HSE06+D3 gives rhombohedral BaSrTeSe in R3m a calculated minimum direct band gap of 2.88 eV, a calculated band gap including spin-orbit coupling of 2.05 eV, a volumetric mass density of 5.13 g/cm^3 and an energy above the convex hull of competing phases of 35 meV per atom. r2SCAN meta-GGA gives the (111) surface of Bi2WO6 in Pca21 a γ_surf of 0.67 J/m2. r2SCAN meta-GGA predicts that the (001) tetragonal K2ReO4 surface in I4/mmm has a γ_surf of 0.19 J/m2. r²SCAN+rVV10 gives rhombohedral RbGeI3 in R3m a calculated band gap of 0.74 eV. r²SCAN+rVV10 gives orthorhombic La5Os2Si2Sb2O3Br in Amm2 a net spin moment of 0.00 Bohr magnetons per atom. r2SCAN meta-GGA gives the (111) surface of MoGaAl in Cmcm a work function Φ of 4.48 eV. r2SCAN meta-GGA gives the (010) orthorhombic RbCuHfS3 surface in Cmcm a γ_surf of 0.33 J/m2. HSE06 hybrid DFT gives orthorhombic CdZn(NH2)F3 in Cmc2_1 a net spin moment of 0.00 Bohr magnetons per atom. r²SCAN+rVV10 gives the (0001) surface of Ca2NdN2Cl in P-3m1 (remark: about 1.7 eV less on a face of like energy; 4f levels left out) an ionization potential (semilocal DFT) of 5.10 eV and an E_vac − E_CBM (semilocal DFT) of 3.63 eV. r²SCAN+U gives cubic Rh2Th2O7 in Fd-3m a volumetric mass density of 9.09 g/cm^3 and an energy above the convex hull of competing phases of 175 meV per atom. RPBE against the same mixture relaxed again predicts that orthorhombic BaFeO4 in Pnma (compare: mixture) has a RPBE energy relative to the mixture of competing phases of -165 meV per atom. r2SCAN meta-GGA predicts that tetragonal RbSc2ThTe2 in P4/mmm has a net spin moment of 0.00 Bohr magnetons per atom. HSE06 hybrid DFT predicts that FeRuGa6 in Cmmm has a calculated minimum direct band gap of 1.27 eV. r2SCAN meta-GGA gives the (10-10) trigonal NaPbBi7Si6O24 surface in P3 (remark: may be polar) a γ_surf of 0.66 J/m2. r2SCAN meta-GGA gives the (110) monoclinic Sm4Be2Al2O11 surface in C2 a γ_surf of 1.39 J/m2. r²SCAN+U predicts that monoclinic Fe3CrV4O16 in C2 has an E_f of -2.13 eV atom⁻¹. HSE06 hybrid DFT gives orthorhombic YTh2GeSi4 in Fdd2 a volumetric mass density of 7.09 g/cm^3 and an energy above the convex hull of competing phases of 5 meV per atom. r2SCAN meta-GGA predicts that tetragonal TlAcW2O8 in I-4 has a calculated band gap of 3.75 eV. HSE06 hybrid DFT predicts that rhombohedral Pb4O7 in R-3 has a calculated minimum direct band gap of 1.92 eV, a calculated band gap including spin-orbit coupling of 1.90 eV, a volumetric mass density of 7.93 g/cm^3 and an energy above the convex hull of competing phases of 67 meV per atom. r2SCAN meta-GGA predicts that rhombohedral ZnZrF6 in R-3 has a cell volume per atom of 14.7 Å³/atom. r2SCAN meta-GGA gives the (101) tetragonal Ti2OsIr2Ge2 surface in I-42d (remark: may be polar) a γ_surf of 2.13 J/m2. HSE06 hybrid DFT predicts that Ca5Sb4O15 in P-3c1 has a net spin moment of 0.00 Bohr magnetons per atom. r2SCAN meta-GGA gives LaYPbBi in Cmcm an E_f of -0.92 eV atom⁻¹. r2SCAN meta-GGA predicts that rhombohedral MgAl10O16 in R3m has a shear modulus G of 113 GPa and a modulus of elasticity of 288 GPa. r2SCAN meta-GGA predicts that a H interstitial (H_i) in rhombohedral InZr4N5 in R-3m has an interstitial hydrogen binding energy of -0.37 eV, a volume occupied by a single inserted H atom of 18.1 Å3 and a net cell magnetic moment change ΔM for one added H atom of 0.00 μB. r2SCAN meta-GGA predicts that cubic Zr4As3 in I-43d has an E_f of -1.18 eV atom⁻¹. r2SCAN meta-GGA gives monoclinic Y2GaIrW2O12 in P2_1 a cell volume per atom of 11.6 Å³/atom. r2SCAN meta-GGA predicts that orthorhombic PdPtZnPb in Cmcm has a bulk elastic modulus of 121 GPa. r²SCAN+U gives a neutral O monovacancy (VO) in triclinic K6Fe6SnSi17O48 in P1 (O-rich) an energy of formation of 2.56 eV. r²SCAN+rVV10 predicts that rhombohedral LaAgTeS in R-3m has a net spin moment of 0.00 Bohr magnetons per atom. G₀W₀@r²SCAN predicts that Ra2Ba2O(O2)3 in Cmmm has a bandgap calculated with G0W0 of 4.30 eV. r2SCAN meta-GGA gives tetragonal MgZnGa4Te8 in P-4 a volumetric mass density of 5.20 g/cm^3, an energy above the convex hull of competing phases of 3 meV per atom and a cohesive energy of 2.87 eV atom⁻¹.